Within r2SCAN-D4/SMD//B3LYP-D4 with no outer waters, the solution-phase equilibrium H3SiO4⁻ + [Ge(H2O)4]²⁺ ⇌ [Ge(H3SiO4)(H2O)3]⁺ + H2O (solvent: water) (ligand, in any protonation state: silicate) (remark: the same calculation in ωB97M-V/SMD missed its lab check; the method's mean absolute error on like measurements is 10.1 log units) is found to have a decadic logarithm of the complexation constant at 25 °C of 24.3.
interstitial O close to the interface of Al2O3 on the As-terminated (001) surface of In0.5Ga0.5As (3.1 Å into the In0.5Ga0.5As from interface 1, the upper As-terminated (001) face of In0.5Ga0.5As against Al2O3, bonded to 1 As + 1 Ga at charge 0, bonded to 1 Al + 1 Ga at charge -2, Fermi level at the VBM of In0.5Ga0.5As, against O2 molecules) was studied in r2SCAN (remark: one site in one model; its depth differs with its charge; not checked against measurements), where its E_f (q = -2) equals -0.81 eV.
a bilayer of GaSe-type GaInS2 (S-Ga-In-S from the bottom) on GaSe-type GaInS2 (S-In-Ga-S from the bottom) in AbbA BaaB stacking (sites lettered from the bottom, anions in capitals) was studied in rev-vdW-DF2 with spin-orbit coupling (remark: not checked against measurements), where its valence-band maximum (VBM) energy referenced to the upper vacuum level, at a fraction 0.17 of the path from Γ to K equals -6.457 eV, its share of the VBM partial charge density in layer 1 from the bottom equals 50 %, its share of the VBM partial charge density in layer 2 from the bottom equals 50 %, its E_CBM at Γ w.r.t. the vacuum above the top surface equals -4.997 eV, its layer-projected weight of the conduction band minimum (CBM) on layer 1 from the bottom equals 50 % and its layer-projected weight of the conduction band minimum (CBM) on layer 2 from the bottom equals 50 %.
Within r2SCAN on HSE06 geometries, the carbon–strontium complex (C_O–Sr_Zr) in monoclinic ZrO2 (charge +1, spin 1/2, on the O site with 3 Zr at a mean 2.09 Å, about C1 symmetry, nucleus: Sr with 6 O at 2.31 to 2.44 Å and 1 C at 2.54 Å, part of the defect, 2.54 Å from the atom with the most spin) (remark: this charge is never the stable one) is found to have a nuclear quadrupole coupling constant of ⁸⁷Sr of 89.7 MHz and an atomic spin population (Voronoi partitioning) of 0.012 electrons.
The recoil ejection of O from the surface of initially bare Ge(100), with buckled dimers (p(2×2)), then modified (added O: 1.6 per nm²) (kick along the outward normal to the O atom, which has 2 O-Ge bonds to the surface and lies 0.10 Å below the highest atom, 1.28 nm² cell at 0 K) was studied in RPBE on r2SCAN geometries (remark: the same calculation in r2SCAN missed its lab check on differences between elements' cohesive energies), where its frozen-geometry removal energy E_rem of neutral O equals 5.69 eV.
The band of the bend of SiH bonded to two Si and Sn (the higher in wavenumber of 2 such; one mode per cell) at the reacting site before the step H* + H* → H2(g) (at the two atoms of one dimer (Si-H and Sn-H)) on otherwise pristine 2×1-reconstructed silicon (001) surface (in-plane cell area of 2.4 nm²) was studied in PBEsol (remark: not checked against measurements), where its integrated IR absorption intensity per cell, polarised along the surface normal equals 0.0 km/mol.
Within harmonic transition-state theory on rev-vdW-DF2, *AlI4 → *AlI3 + *I on Al3Ti(110) (Al-terminated) (remark: this method missed its lab check on barriers) is found to have a log10 of the site-normalized backward rate constant in s⁻¹ at unit coverages, 300 °C of -1.8.
A Zn atom (bonded to 4 O; 3.68 Å from the defect) at an O vacancy (charge +2; the missing O was bonded to 1 In, 1 Ga and 1 Zn; nearest metals In at 2.2 Å, Ga at 2.5 Å, Zn at 2.7 Å, Zn at 2.7 Å and In at 3.5 Å) in amorphous In-Ga-Zn-O (In:Ga:Zn = 3:2:1) was studied in LAK on r2SCAN geometries (remark: such values missed their lab check; a learned potential made the glass; the sign means little, as η is near 1), where its electric quadrupole interaction constant C_Q(⁶⁷Zn) equals -20.4 MHz.
Mg on Hf's site next to interstitial H in monoclinic HfO2 (P21/c) (net spin 1 μB at charge -2 and 0 μB at charge -3, in a metastable form at charge -2) was studied in DD-r2SCAN (remark: one charge is never the lowest (negative U); the pair isn't bound at some charges; one vibration describes it poorly; the carrier changes its orbital on the way; from an extrapolated curve; such barriers missed their lab check, and real ones can be far lower), where its classical thermal barrier for electron capture from the 1D configuration-coordinate model, starting charge state -2 equals 0.14 eV.
Within HSE06, yttrium-site antimony in cubic Y2O3 (charge -3, spin 1/2, on the Y site with 6 O at a mean 2.28 Å, about C2 symmetry, nucleus: Y with 6 O at 2.19 to 2.35 Å, 5.85 Å from the atom with the most spin, mean of 2 alike) (remark: this charge is never the stable one; the isotropic part lacks core polarization) is found to have a ⁸⁹Y HFC principal value (smallest in magnitude) of -3.82 MHz, a ⁸⁹Y principal hyperfine coupling constant (intermediate in magnitude) of -3.88 MHz and a ⁸⁹Y HFC principal value (largest in magnitude) of -4.46 MHz.
Within LC-ωPBE-D3(BJ)/SMD//B3LYP-D4, the aqueous Si-Si bond oxidation reaction SiH(SiH3)2-SiH3 + H2O2 (cluster model of silicon) (6 additional explicit water molecules, 1 M etchant, single-step oxidation, alternative to the lowest pathway found) (remark: this method missed its lab check) is found to have a Gibbs energy of activation at 25 °C taken as the largest increase from the reactants or any preceding minimum of 148.2 kJ/mol.
Pca21 Hf0.5Zr0.5O2 with N replacing 3.12% of the anions and F replacing 3.12% of the anions (no applied stress, one quasirandom Hf16Zr16O60N2F2 supercell, lowest-energy route found for polarity inversion of 32 f.u., path unconstrained) was studied in r2SCAN+rVV10, where its volume per cation site (TS) equals 33.42 Å3 and its computed band gap (at the transition state) equals 4.15 eV.
the gas-phase conversion of Cu(acac) into CuH(acac)(NH2) by oxidative addition of NH3 (acac: acetylacetonate) was studied in PW6B95-D3(BJ)//ωB97X-D3(BJ) (remark: the same calculation in ωB97M-V missed its lab check on transition metals' reaction enthalpies; a species has a lower, rearranged form; a species is a high-lying triplet, not what would really form), where its ΔH_rxn at 298 K equals 210.8 kJ/mol.
The vacancy–hydrogen complex (V_N–H_i) in 2H-AlN (charge -2, Cs symmetry, local vibrational mode: the 2nd highest of 3) was studied in r2SCAN, where its mode kinetic energy fraction on the defect H equals 0.95 and its angle between the c axis and the displacement of the defect H atom equals 69 °.
The zirconium–vacancy complex (Zr_Ga–V_Ga) in beta-Ga2O3 (C2/m, No. 12) (ground-state configuration in each charge state) was studied in HSE06 (remark: not checked against measurements), where its V_rel (q = -2, EF = VBM) equals 9.8 Å3, its trace of the relaxation volume tensor for q = -2, EF at the CBM equals -5.1 Å3, its sensitivity of the defect formation energy to biaxial tensile strain in the (001) plane, charge state -2, electron chemical potential at the VBM equals -68 meV/% and its strain sensitivity of the charged-state formation energy at the VBM, q = -2, uniaxial tensile stress along [100], signed per unit tensile strain equals -86 meV/%.
Within optB88-vdW//rev-vdW-DF2, MoCl4 adsorbed on Mo(110) precovered with 10.7 NH per nm² (1.12 nm² cell) (remark: the same calculation in rev-vdW-DF2 missed its lab check on clean surfaces; an adsorbed state may be short-lived; it may split as it lands) is found to have an adsorption energy difference from the bare surface (positive if weaker) of 2.59 eV.
The reaction CoCp(CO)2 → Co(C5H5)(CO)* + CO* (dissociative adsorption) on bare Al(111) (1.10 nm² cell) was studied in rev-vdW-DF2//r2SCAN+rVV10 (remark: not checked against measurements), where its adsorption energy before reaction (negative if bound) equals -1.41 eV, its energy of the product relative to the separated reactants equals -0.65 eV and its ΔE_rxn from the separated reactants to the product, at the most favourable site found equals -0.74 eV.
Within r2SCAN with semicore states, an O atom (bonded to 1 In and 2 Ga at 1.84 to 2.10 Å) in amorphous In-Ga-O with In:Ga = 1:5 (melt-quench model no. 4, without defects) (remark: such values missed their lab check; a learned potential made the glass) is found to have a ¹⁷O quadrupolar coupling constant C_Q of 4.52 MHz.
The band of the symmetric C-H stretch of CH3 bonded to C (one mode per cell) at the reacting site after the step Hf-O-H* + ZnEt2 → Hf-O-ZnEt* + C2H6 (earlier: HfCl4 binds at O-H and loses Cl as HCl, then H2O replaces the grafted group's Cl with OH, releasing HCl (three times)) on α-cristobalite SiO2(101) with a single-silanol density of 4.9 nm⁻² (in-plane cell area of 1.6 nm²) was studied in PBEsol (remark: another conformer than in r2SCAN+rVV10; the product may have lower forms), where its average length of the bonds undergoing the stretching vibration equals 1.105 angstrom.
An O vacancy (charge +2; 1.5 Å into the amorphous SiO2 from the interface at the C face (000-1) of 4H-SiC; nearest its centre are O at 1.8 Å, Si at 2.2 Å and Si at 2.2 Å) in a stack of nitrided SiO2 on the polar faces of 4H-SiC was studied in PBEsol on HSE06 geometries (remark: atoms' shifts narrowly missed their lab check; one small model of the interface), where its initial-state contribution to the defect-induced O 1s binding-energy shift of an atom 1.8 Å from the defect's center equals 2.41 eV, its initial-state contribution to the defect-induced Si 2p binding-energy shift ΔEB of an individual atom 2.2 Å from the defect center (algebraically lower of 2 distinct shifts at that distance) equals 1.99 eV, its defect-induced Si 2p core-level binding energy shift (initial-state approximation, single atom at 2.2 Å from the defect centre, higher-valued of 2 groups there) equals 2.11 eV, its initial-state contribution to the defect-induced C 1s binding-energy shift of an atom 2.6 Å from the defect's center equals 2.00 eV, its initial-state contribution to the defect-induced O 1s binding-energy shift of an atom 2.8 Å from the defect's center equals 1.81 eV and its initial-state contribution to the defect-induced O 1s binding-energy shift of an atom 2.9 Å from the defect's center equals 1.09 eV.
Within a mean-field microkinetic model on optB88-vdW//rev-vdW-DF2 (worse than guessing on published processes), thermal ALD of TiSi2 on Si/Ti-terminated C54-TiSi2(131) (axes a < b < c) from Ti(N(CH3)2)3Cp, then SiH2Cl2 (doses: 10 Pa for 2 s then 100 Pa for 10 s, with 5 s purges) (remark: this model missed its lab check; the precursor already loosens a ligand as it lands; the model has no sink for the precursor's carbon, so any that stays limits growth; saturation is unsure, as dense layers rebuild the surface; no growth of TiSi2, with solid SiC favoured; that may be false, as this functional puts deposition too far uphill) is found to have a net per-cycle Si growth at 400 °C of 0.00 atoms/nm² and a net per-cycle Ti growth at 400 °C of 0.00 atoms/nm².
Within PBEsol ΔSCF on r2SCAN geometries, a Ti atom (bonded to 5 N at 2.07 to 2.12 Å and 1 O at 2.08 Å; bonded to the added O; 2.2 Å into the electrode from the electrode's outer plane against the amorphous HfO2) at O on N's site (in the electrode's outer plane against the amorphous HfO2) in a stack of amorphous HfO2 and amorphous SiO2 between TiN(001) electrodes with 1.7 more O per nm² (remark: atoms' shifts narrowly missed their lab check; one small model of the interface; the stack has a lower, rebuilt form) is found to have a ΔEB(Ti 2p) relative to the same atom in the defect-free system of 0.10 eV, a Ti 2p chemical shift due to initial-state effects, relative to the same atom in the defect-free system of 0.15 eV and a final-state relaxation contribution to the Ti 2p BE shift vs. the same atom with no defect of -0.05 eV.
the loss of one H atom from adsorbed SiHF to the Pt(111) surface, leaving SiF* and H* was studied in harmonic transition-state theory on RPBE//rev-vdW-DF2 (remark: the saddle is mainly another motion than the bond's breaking), where its log10 of the forward rate constant in s⁻¹ at 200 °C equals 11.8, its log10 of the forward rate constant in s⁻¹ at 300 °C equals 11.9, its log10 of the forward rate constant in s⁻¹ at 400 °C equals 12.0 and its log10 of the site-normalized backward rate constant in s⁻¹ at unit coverages, 300 °C equals 5.0.
an As dangling bond (backed by two Ga and one As) near the interface of Al2O3 on As-terminated GaAs(001) (1.6 Å into the GaAs from interface 2, the lower As-terminated (001) face of GaAs against Al2O3, total charge 0, reaction: As-H + H2O → As-OH + H2) was studied in r2SCAN (remark: one path at one site in one model; a route with other bond changes is lower; an end point may not be fully relaxed; more than one step, with one saddle converged; a lower spin state wasn't relaxed; not checked against measurements), where its reverse barrier equals 1.98 eV.
the gas-phase dissociation La(OAc)3⁺ (rearranged) → La(OAc)2 + OAc⁺ (rearranged) was studied in ωB97M-V//ωB97X-D3(BJ) (remark: not checked against measurements), where its 0 K dissociation energy equals 4.30 eV.
Within r2SCAN+rVV10, a 5-atom Sb cluster on H-terminated Ru(0001), H in fcc sites at full monolayer coverage (most stable isomer not lying flat on the surface) is found to have a smallest Sb-Sb separation within the cluster of 2.87 angstrom, a shortest distance to a surface Ru atom of 2.60 angstrom, a qB(cluster) of 1.01 e, a ms of the cluster (Hirshfeld, net) of 0.0 μB and an adhesion energy from a single-point free-cluster reference at the supported geometry (positive if bound) of 5.90 eV.
Within harmonic transition-state theory on r2SCAN+rVV10//rev-vdW-DF2, Al(CH3)2ClF* → Al(CH3)2Cl* + F* on Al/Ru-terminated RuAl(110) (remark: the same calculation in rev-vdW-DF2 missed its lab check on barriers; only an estimate, as no saddle converged; the slab's lower magnetic state isn't used) is found to have a log10 of the site-normalized backward rate constant in s⁻¹ at unit coverages, 300 °C of 7.0.
non-polar orthorhombic (Pbcn) HfO2 with Mg on 3.12% of the cation sites and W on 3.12% of the cation sites (stress-free, one quasi-random Hf30MgWO64 cell) was studied in r2SCAN+rVV10, where its crystal volume per cation-sublattice site equals 36.26 Å3.
Within r2SCAN, a Si vacancy near the interface of nitrided SiO2 on Si0.75Ge0.25(110) strained to Si (2.7 Å into the Si0.75Ge0.25 from interface 1, at a site bonded to 2 Ge + 2 Si, Fermi level at the VBM of Si0.75Ge0.25, against Si) (remark: one site in one model; a nearby site is lower; a lower state of another sort isn't counted; includes a wider rearrangement of the stack; its rebonding leaves an atom further out short of a bond; not converged with the cell's size; not checked against measurements) is found to have an E_f (q = +2) of 3.80 eV and an E_f (q = +1) of 3.14 eV.
β-Ga2O3 (C2/m) with Y on 8.33% of the Ga sites (3.2×10²¹ cm⁻³) (periodic array of neutral dopants, site beside 6 O, at the undoped r2SCAN lattice, site symmetry m) was studied in r2SCAN (remark: not checked against measurements), where its average distance from Y to its nearest neighbors equals 2.211 angstrom, its shortest nearest-neighbour bond length at the yttrium atom equals 2.130 angstrom, its longest bond distance from Y to its first coordination shell equals 2.300 angstrom, its off-centre displacement of yttrium equals 0.26 angstrom and its average nearest-neighbor distance of the replaced atom in the undoped crystal equals 1.998 angstrom.
Within r2SCAN, the iron–hydrogen complex (Fe_Ga–H_i) in alpha-GaN (total spin moment of 5 μB in the +1 charge state and 4 μB in the 0 charge state, with a metastable structure in the 0 charge state) (remark: such values missed their lab check) is found to have a full width at half maximum of the emission band at 0 K for hole capture at charge 0 of 0.34 eV.
Within r2SCAN, the aluminum–phosphorus complex (Al_Ge–P_Ge) in alpha-quartz GeO2 (charge 0, C1 symmetry, local vibrational mode: the 9th highest of 12, in a phonon gap) is found to have a mode kinetic energy fraction on O at 1.74 Å from the defect's Al of 0.06 and a mode kinetic energy fraction on the defect Al of 0.06.